crystal  case  theory  remark  E$_{vac}$(P+ face) − E$_{vac}$(P− face) [eV]
freestanding HfO$_2$ thin film with (111) orientation and 5 cation layers derived from the R3 bulk structure  indexed on a 5.1 × 5.1 × 5.1 Å cell, with 4 H2O taken up on each face per 44 Å² cell, faces named by its polarization as cut  PBEsol on r²SCAN+rVV10 geometries  not checked against measurements; the film left that phase as it relaxed, and what it became depends on the search; some molecules are loosely bound and turn easily; sensitive to the arrangement of H  0.76
freestanding (100)-oriented Hf$_{0.5}$Zr$_{0.5}$O$_2$ thin film 6 cation layers thick, cut from the ferroelectric orthorhombic Pca2_1 phase  polar axis c, Hf and Zr in alternate planes, with 1 × (3 O replaced by 2 N) on each face per 26 Å² cell  HSE06 on r²SCAN+rVV10 geometries  not checked against measurements  -0.15
unsupported w-ZnO(0001) film (P6_3mc, 6 cation layers)  2×2 cell, with 3 × (F⁻ added on the positive face and H⁺ added on the negative face) per 36 Å² cell  LDA on r²SCAN+rVV10 geometries  not checked against measurements; unsure, as the film's gap is nearly or fully closed in r2SCAN+rVV10; sensitive to the arrangement of H  5.57
freestanding (111)-oriented ZrO$_2$ thin film 5 cation layers thick, cut from the ferroelectric orthorhombic Pca2_1 phase  polar axis c, with 2 H2O taken up on each face per 46 Å² cell  LDA on r²SCAN+rVV10 geometries  not checked against measurements; it may have no barrier to the lower form; sensitive to the arrangement of H; only metastable  -0.92